DFT results

When the (101̄0) face of AuGa₅Sc₃ in P6̄2m (terminated by Sc over Ga) is calculated with r²SCAN, the surface formation energy is 1.30 J m-2.

We ran HSE06 on the point defect P_Si in SSeSi in P2₁/c and found that its transition level ε(+1/0) measured from the VBM is 2.08 eV, its transition level ε(+1/0) measured down from the CBM is 1.62 eV, its transition level ε(0/−1) measured from the VBM is 2.09 eV and its transition level ε(0/−1) measured down from the CBM is 1.60 eV.

We ran r²SCAN+rVV10 with HSE06 band edges on Mo on Te's site in CdMoTeO6 in P-421m (remark: further charges may be stable) and found that its PL band width W(300 K) for hole capture by the +1 state is 0.64 eV.

We ran r²SCAN with HSE06 band edges on the point defect P_Zn in NaPZn in P4/nmm (remark: further charges may be stable) and found that its transition level ε(−1/−3) measured from the VBM is 1.37 eV and its transition level ε(−1/−3) measured down from the CBM is 0.40 eV.

When the (100) face of AlBaGaSe₄ in P4/nbm (terminated by 2 Se over BaGaAl, from the bulk band edges) is calculated with HSE06, the electron affinity χ is 3.65 eV.

When a randomly mixed alloy of Hf₀.₆₃₃Zr₀.₃₆₇S₃ in P2₁/m is calculated with HSE06, the theoretical SOC-corrected band gap is 1.96 eV, the theoretical direct gap Eg^dir is 2.03 eV and the theoretical bandgap bowing coefficient b is 0.05 eV.

When the point defect Mg_Ga in GaMg₂N₄Sb in Pmn2₁ is calculated with HSE06 (remark: further charges may be stable), the transition level ε(0/−1) measured from the VBM is 0.55 eV and the transition level ε(0/−1) measured down from the CBM is 2.09 eV.

We ran r²SCAN with HSE06 band edges on the point defect Zr_Bi in BiO₆SbSn in P312 and found that its number of unpaired electrons in the +1 charge state is 0.00, its number of unpaired electrons in the 0 charge state is 1 and its number of unpaired electrons in the -1 charge state is 0.00.

We ran r²SCAN+rVV10 on the (201̄) face of Te₈Zr₅ in C2/m (terminated by 4 Te over Zr) and found that its electron work function is 4.85 eV.

When the Ca_Zr–Y_Zr center in baddeleyite (zirconium dioxide) is calculated with r²SCAN (remark: the host may rearrange around Ca_Zr–Y_Zr(-1)), the transition level ε(−1/−3) measured from the VBM is 0.85 eV.

When Al on Si's site in chalcopyrite ZnSiAs2 in I-42d (in the growth that favours it most) is calculated with r²SCAN with HSE06 band edges, the E_form at the VBM (q = 0) is 0.61 eV and the E_form at the VBM (q = -1) is 0.64 eV.

When the point defect V_Ru in pyrite-type ruthenium ditelluride is calculated with r²SCAN with HSE06 band edges (remark: further charges may be stable), the transition level ε(+2/+1) measured from the VBM is 0.48 eV, the transition level ε(+2/+1) measured down from the CBM is 0.26 eV, the transition level ε(+1/0) measured from the VBM is 0.71 eV and the transition level ε(+1/0) measured down from the CBM is 0.03 eV.